Simulation summary

Q: What does DFT (PBEsol) give for the strontium indium arsenide Sr2In3As3 [P4mm]?
A: The theoretical density is 6.048 g/cm3, the average nearest-neighbor distance is 2.987 Å, the a is 4.497 Å, the unit-cell edge length c is 10.11 Å and the mean bond length between the Sr site and its 12 nearest neighbours is 3.353 Å.

Task: estimate the DFT (PBEsol) result for Ni2NBr [P-6m2] (at 10 GPa).
Answer: theoretical density 7.720 g/cm3, average nearest-neighbor distance 2.161 Å and mean bond length between the N site and its 6 nearest neighbours 2.025 Å

Q: What does DFT-LDA give for hafnium zirconate [I-42m]?
A: The theoretical density is 8.654 g/cm3, the average nearest-neighbor distance is 2.057 Å, the a is 5.013 Å and the unit-cell edge length c is 20.38 Å.

Q: What does DFT (PBE) give for tin monocarbide [Cm]?
A: The theoretical density is 5.855 g/cm3, the average nearest-neighbor distance is 1.973 Å, the a is 11.68 Å, the b lattice parameter is 2.812 Å, the unit-cell edge length c is 6.914 Å and the conventional-cell β is 101.6 deg.

Q: What does DFT (PBE) give for the lead tin carbide Pb2Sn3C5 [C2]?
A: The theoretical density is 7.903 g/cm3, the average nearest-neighbor distance is 2.223 Å, the a is 11.59 Å, the b lattice parameter is 5.189 Å, the unit-cell edge length c is 8.199 Å and the conventional-cell β is 134.9 deg.

Q: What does DFT (PBE) give for the titanium tantalum ruthenium silicide TiTaRu2Si4 [P2/m]?
A: The theoretical density is 7.767 g/cm3, the average nearest-neighbor distance is 2.500 Å, the a is 5.311 Å, the b lattice parameter is 2.918 Å, the unit-cell edge length c is 7.494 Å and the conventional-cell β is 90.12 deg.

Q: What does DFT (PBE) give for MoNi2Cu intermetallic [P-6m2]?
A: The theoretical density is 9.103 g/cm3, the average nearest-neighbor distance is 2.557 Å, the a is 2.662 Å, the unit-cell edge length c is 8.231 Å and the mean bond length between the Mo site and its 12 nearest neighbours is 2.626 Å.

Q: What does DFT (PBE) give for Ta2NbWS8 [P2/m]?
A: The theoretical density is 6.384 g/cm3, the average nearest-neighbor distance is 2.422 Å, the a is 6.189 Å, the b lattice parameter is 3.310 Å, the unit-cell edge length c is 11.37 Å and the conventional-cell β is 90.10 deg.

Q: What does DFT (PBEsol) give for the gold bromide Au2Br3 [R-3c]?
A: The theoretical density is 8.367 g/cm3, the average nearest-neighbor distance is 2.732 Å, the a is 6.893 Å, the unit-cell edge length c is 18.34 Å and the mean bond length between the Au site and its 6 nearest neighbours is 2.757 Å.

Task: estimate the DFT (PBEsol) result for FePt2 [I4/mmm].
Answer: theoretical density 17.70 g/cm3, average nearest-neighbor distance 2.624 Å, a 2.717 Å, unit-cell edge length c 11.34 Å and mean bond length between the Pt site and its 12 nearest neighbours 2.728 Å

Task: estimate the DFT (PBE) result for the lead aluminum hafnium oxide PbAl2HfO6 [Imm2].
Answer: theoretical density 8.175 g/cm3, average nearest-neighbor distance 1.984 Å, a 5.452 Å, b lattice parameter 7.538 Å, unit-cell edge length c 5.295 Å and mean bond length between the Pb site and its 5 nearest neighbours 2.518 Å

Q: What does DFT (r2SCAN) give for HgCdSTe [R3m]?
A: The theoretical density is 6.464 g/cm3, the average nearest-neighbor distance is 2.638 Å, the a is 4.408 Å, the unit-cell edge length c is 21.65 Å and the mean bond length between the Cd site and its 4 nearest neighbours is 2.685 Å.